Calculated properties

r2SCAN+rVV10 run on Pnma SrZrO3(010) on P4mm BaTiO3(100) finished: ideal work of separation (W_sep) = 3.10 J m-2, shortest distance across the interface = 1.92 Å, interface dipole potential step ΔV = -2.87 eV
r2SCAN+rVV10 run on cubic Li2S(111)/cubic GaAs(111)B stack, fit 2 finished: ideal work of separation (W_sep) = 0.788 J m-2, shortest distance across the interface = 2.25 Å, interface dipole potential step ΔV = -1.47 eV
r2SCAN+rVV10 run on Hf(0001)/YF3(010) (β-YF3 type) stack (remark: this method failed a lab check: a work of adhesion's change between two substrates) finished: separation work = 0.910 J m-2, work of adhesion (limited to the metal's work of cohesion) = 0.914 J m-2, contact angle θ = 125 deg
r2SCAN+rVV10 run on orthorhombic SrHfO3(010)/cubic PbS(100) stack finished: ideal work of separation (W_sep) = 1.37 J m-2, shortest distance across the interface = 2.64 Å, interface dipole potential step ΔV = -0.311 eV